DFT results

crystal & space group & case & functional & surface energy γ [J m-2] & experiment \\
\hline
CoZr & Cmcm & (0 1 0) face & r²SCAN & 1.6 & - \\
Cu2Y & Imma & (0 1 1) face & r²SCAN & 1.2 & - \\
ScZr2Sb & P42/mmc & (100) surface & r²SCAN & 1.4 & - \\
ZrPd2Si2 & I4/mmm & (112) surface & r²SCAN & 1.6 & - \\
Ir3Ru3Th2B4 & Cmmm & (1 1 1) face & r²SCAN & 2.1 & - \\
anti-NiAs-type RhB & - & (10-12) face & r²SCAN & 2.0 & - \\
Os3Ru3Th2B2 & R-3m & (0001) face & r²SCAN & 2.5 & - \\
omega-phase Ti & - & (11-22) face & r²SCAN & 2.2 & Ti (phase not stated): mean surface energy = 1.7 J/m² (high temperature, printed temperature unit doubtful) \\
AuCu3-type Sn3Y & Pm-3m & (2 2 1) face & r²SCAN & 0.5 & - \\
HfVSi & I4/mmm & (112) surface & r²SCAN & 2.3 & - \\
LuNbOs2 & Fm-3m & (111) surface & r²SCAN & 2.8 & - \\
CuY & Pm-3m & (2 1 1) face & r²SCAN & 1.3 & - \\
Ga2Cu2Y & I4/mmm & (0 0 1) face & r²SCAN & 1.5 & - \\
Pd2ScSi2 & I4/mmm & (1 1 4) face & r²SCAN & 1.5 & - \\
B2 ZnTi & Pm-3m & (2 1 0) face & r²SCAN & 2.2 & - \\